Simulation summary

hydroxylated α-cristobalite SiO₂(101) (single silanols, 4.9 OH/nm²), band of the scissor of NH2 bonded to Hf (one mode per cell) at the reacting site after the step O-HfBr3* + NH3 → O-HfBr2(NH2)* + HBr (earlier: HfBr4 binds at O-H and loses Br as HBr), 1.6 nm² cell by HSE06-D3(BJ) (remark: not checked against measurements; the product may have lower forms) => IR intensity per cell with the field normal to the surface 8.7 km/mol